formula; theory; remark; Gibbs adsorption energy within the harmonic approximation at 200 °C and 10 Pa [eV]; Gibbs adsorption energy within the harmonic approximation at 300 °C and 10 Pa [eV]; Gibbs adsorption energy within the harmonic approximation at 400 °C and 10 Pa [eV]
CH₃CHCH₂/Ir(111); optB88-vdW//rev-vdW-DF2; the same calculation in rev-vdW-DF2 missed its lab check on binding energies; -0.01; 0.26; 0.53